DFT results

1T-HfS2 in P-3m1, W on Hf's site by r2SCAN+rVV10 with HSE06 band edges (remark: such peaks were too low in GaN) => peak photon energy emitted if electron capture by the +1 charge state is radiative 0.65 eV
gas-phase reaction ZrCl3(NEt2) → ZrCl3 + NEt2 by CCSD(T)//PBE0-D3(BJ) (remark: not checked against measurements) => ΔH_diss(298 K) of the bond 385.3 kJ mol⁻¹
amorphous Ga-Zn oxide (Ga:Zn = 1:5), Zn atom (neighbours O at 1.95, 1.97, 1.98 and 2.10 Å; nearest metal Zn at 2.69 Å; 5.27 Å from the defect) at an O vacancy (charge +1; the missing O was bonded to 4 Zn; nearest metals Zn at 1.8 Å, Zn at 1.9 Å, Zn at 2.4 Å, Zn at 3.0 Å and Zn at 3.1 Å) by r2SCAN meta-GGA (remark: a learned potential made the glass; this form is never the stable one in HSE06) => s contribution to the local spin moment in the PAW sphere 0.002 electrons, atomic p spin population (PAW sphere) 0.002 electrons, d-orbital spin population in the atom's PAW sphere 0.001 electrons
otherwise H-covered Ge(001)-2×1, reaction Si4H10(g) → Si2H5* + Si2H5* (dissociative adsorption) at the two atoms of one dimer (bare Ge and bare Ge), 2.56 nm² cell by transition-state theory on HSE06-D3(BJ)//r2SCAN+rVV10 with a ωB97M-V cluster correction (remark: r2SCAN+rVV10 missed its lab check on barriers) => base-10 logarithm of the per-site rate (s⁻¹, per free site) of barrier crossing from the gas at 1 Torr and 300 °C 3.7, base-10 logarithm of the per-site rate (s⁻¹, per free site) of barrier crossing from the gas at 1 Torr and 400 °C 3.1, base-10 logarithm of the per-site rate (s⁻¹, per free site) of barrier crossing from the gas at 1 Torr and 500 °C 2.7, log₁₀ of the first-order rate constant for reaction from the adsorbed state, in s⁻¹, at 300 °C 9.2, log₁₀ of the first-order rate constant for reaction from the adsorbed state, in s⁻¹, at 400 °C 9.6, log₁₀ of the first-order rate constant for reaction from the adsorbed state, in s⁻¹, at 500 °C 9.9